Calculated properties

With DFT-r2SCAN, we obtain for Ga2 Mg1 Ni1 Pd4 (space group P4/mmm) a volume per atom of 14.1 Å3/atom.